Simulation summary

optB86b-vdW predicts that a bilayer of GaSe-type GaInS2 (S-Ga-In-S from the bottom) on GaSe in AbbA BccB stacking (sites lettered from the bottom, anions in capitals, strained to a common lattice) (remark: not checked against measurements; sensitive to the choice of valence shells) has a perpendicular distance between facing atomic planes of neighbouring layers of 3.126 Å. optB86b-vdW gives parallel CdI2-type ZnCl2-on-PtS2 bilayer, AbC AbC stacked (sites lettered from the bottom, anions in capitals, strained to a common lattice) (remark: not checked against measurements) a perpendicular distance between facing atomic planes of neighbouring layers of 3.014 Å, a Δφ (electrostatic potential in vacuum, above minus below) of 205.7 mV, an interlayer C-mode frequency (rigid-layer approximation) of 18.2 cm^-1 and an interlayer breathing mode frequency in the rigid-layer approximation of 31.9 cm^-1.